compound, space group, case, method, remark, defect formation energy [eV]
Ta4Ga2N, Pbam, "neutral Ta vacancy (15-fold site), 28-atom cell, from the pure elements", HSE, doubtful: it includes the strain energy of another functional's geometry, 2.71
cubic Ca6ZrSe8, "Fm-3m, #225", "neutral Se vacancy defect (v_Se) (5-fold site), 30-atom cell, chemical potentials of the pure elements", r²SCAN, -, 4.80